Simulation summary

rev-vdW-DF2 run on Hf substituted for one Si atom 0.6 Å below the Si-terminated hexagonal MoSi2(10-11) surface finished: height of Hf above the clean surface's top atoms = -0.12 Å, displacement of Hf from the lattice site = 0.49 Å, distance from Hf to the nearest Si = 2.73 Å, distance from Hf to the nearest Mo = 2.81 Å, Bader charge of Hf = 1.18 e, largest displacement of a host atom = 0.10 Å